DFT results

C substituting for one Ti atom at a depth of 0.8 Å in Si/Ti-terminated TiSi(210), axes b < c < a, C relaxes off the site / BEEF-vdW on rescaled rev-vdW-DF2 geometries (remark: the same calculation in rev-vdW-DF2 missed its lab check on pure metals; run without spin, though it may be magnetic; metastable, as the impurity lies lower away from the site) / C-on-Ti formation energy E_form (chemical potentials: gas-phase CH4 − 2 H2 for C, elemental solid for Ti): 5.12 eV / E_seg (vs. equivalent site 5.1 Å deep, negative when this site is preferred): -0.63 eV
Si in place of one Ni atom in the top plane of the ferromagnetic Ni(100) surface / rev-vdW-DF2 (remark: this method missed its lab check on pure metals) / substitution energy of Si for Ni relative to solid Si and ferromagnetic bulk Ni: -1.80 eV / E_seg (vs. equivalent site 5.2 Å deep, negative when this site is preferred): -0.21 eV
substitutional Sc on one Si site 4.4 Å below the Si-terminated (112) surface of tetragonal MoSi2 / rev-vdW-DF2 (remark: this method missed its lab check on pure metals) / substitution energy E_sub (Sc on the Si site, elemental solid reference states): 0.79 eV
Hf in place of one Si atom 5.4 Å below the Sc-terminated ScSi(010) surface, axes c < a < b / RPBE on rescaled rev-vdW-DF2 geometries (remark: the same calculation in rev-vdW-DF2 missed its lab check on pure metals; run without spin, though it may be magnetic) / substitution energy E_sub (Hf on the Si site, elemental solid reference states): 3.67 eV